Calculated properties

Calculations on manganese monotelluride (MnTe) (space group P63/mmc) with PBEsol+DMFT (remark: not the ground state) yield a largest lasting moment of a d shell in the paramagnet of 3.572 μB and a largest instantaneous moment of a d shell of 3.707 μB.